When the reaction Se-Se + HBr → Se-Br + H-Se of one molecule with one Se-Se bond in GeSe2 in the amorphous state (at one 2.34 Å bond picked for a low transition state and for a low product, with the attacked Se bonded to 1 Se and 1 Ge, and the leaving Se to 1 Se and 1 Ge at an angle of 101° to the bond) is calculated with rev-vdW-DF2 on r2SCAN+rVV10 geometries (remark: barely checked against measurements; a learned potential made the glass; other bonds change too; probably about 0.2 eV too low, to judge by coupled cluster on molecules; the highest of 2 saddles), the activation barrier (from the molecule's lowest state beside the bond) is 1.05 eV. We ran r2SCAN+rVV10 on the ligand transfer F* + AlCl2(CH3) → Cl* + AlFCl(CH3), which hands Cl to a top Al atom (originally bonded to 3 O and 3 F) on surface-fluorinated α-Al2O3(0001), 15.3 F nm⁻² (1.37 nm² cell) (remark: this method missed its lab check on barriers; a surface atom is also pulled from its site) and found that its activation barrier (from the adsorbed state) is 1.46 eV, its transition-state energy (relative to the separated reactants) is 1.06 eV and its reverse barrier (from the adsorbed products) is 0.27 eV. We ran HSE06-D3(BJ)//r2SCAN+rVV10 on the reaction O-Ga(NMe2)2* + H2O → O-Ga(NMe2)(OH)* + HNMe2 (co-reactant's ligand exchange; following O-H* + Ga(NMe2)3 → O-Ga(NMe2)2* + HNMe2; the grafted Ga is bonded to one O and one OH of the surface) on hydroxylated wurtzite ZnO(0001) with 5.6×10¹⁴ cm⁻² bridging OH groups (1.08 nm² cell) (remark: r2SCAN+rVV10 missed its lab check on barriers; a higher saddle may lie on the way; a lower path may exist; the barrier may be largely the molecule's release from another site; the polar slab has an unscreened field) and found that its activation barrier (from the adsorbed state) is 1.32 eV, its transition-state energy (relative to the separated reactants) is 0.03 eV and its reverse barrier (from the adsorbed products) is 0.59 eV. We ran ωB97M-V//r2SCAN+rVV10 on the reaction ZnEt* → Zn* + Et* (further dissociation; following ZnEt2 → ZnEt* + Et*; the grafted Zn is bonded to two O of the surface) on bare anatase TiO2(101) (1.16 nm² cell) (remark: not checked against measurements; a lower path may exist) and found that its activation barrier is 1.29 eV and its reverse barrier is 0.03 eV.